r²SCAN+rVV10 run on C11H10Cl2CuIN2S2 (P-1) finished: bulk modulus = 12 GPa
r2SCAN run on Nb2WMo8 (C2/m) finished: bulk modulus = 258 GPa
r2SCAN run on ZrCoRhSi2 (I-4m2) finished: bulk modulus = 179 GPa
r2SCAN run on CaFe2Ge2 (C2/m) finished: bulk modulus = 82 GPa
r2SCAN run on Cu3Si (I4/mmm) finished: bulk modulus = 164 GPa
r2SCAN run on LaYInGa (P4mm) finished: bulk modulus = 59 GPa
r2SCAN run on IrCuZn6 (Pmm2) finished: bulk modulus = 134 GPa
r2SCAN run on AgAsO4 (C2/c) finished: bulk modulus = 28 GPa
r2SCAN run on HfZrCSe (P-3m1) finished: bulk modulus = 163 GPa
r²SCAN+rVV10 run on C6H6KNaO7 (P-1) finished: bulk modulus = 25 GPa
r2SCAN run on Co2PtSe4 (Fd-3m) finished: bulk modulus = 119 GPa
r2SCAN run on Sr2PtRhN2 (Pmmm) finished: bulk modulus = 108 GPa
r2SCAN run on Sc5Al2Sn (I4/mcm) finished: bulk modulus = 72 GPa
r²SCAN+U run on Bi2NiPtO6 (R3) finished: bulk modulus = 127 GPa
r2SCAN run on SrAg2Ga2 (I4/mmm) finished: bulk modulus = 62 GPa
r2SCAN run on Y6Si2TeS3 (C2/m) finished: bulk modulus = 77 GPa
r2SCAN run on Zr10In3Sb3 (P-62m) finished: bulk modulus = 110 GPa
r2SCAN run on Rh4Si3As (Pm) finished: bulk modulus = 198 GPa
r2SCAN run on AgCu2SbSe4 (I-42m) finished: bulk modulus = 59 GPa
r2SCAN run on SrCaAu2In4 (Amm2) finished: bulk modulus = 59 GPa
r2SCAN run on Rb4Au2O (I4/mmm) finished: bulk modulus = 14 GPa
r2SCAN run on NbRuIrZn (F-43m) finished: bulk modulus = 253 GPa
r2SCAN run on ZnTaNbO6 (P2_12_12) finished: bulk modulus = 163 GPa
r²SCAN+U run on SrLa2Mn3O9 (P-3m1) finished: bulk modulus = 185 GPa